Simulation summary

With r2SCAN meta-GGA, we obtain for Fe4CoAs4 in I4/m a magnetic moment of 1.3 μB per atom.